Calculated properties

At the r2SCAN+D4 level, triclinic P<sub>2</sub>S<sub>7</sub> (#2) shows a surface sulfur vacancy formation energy of 0.44 eV.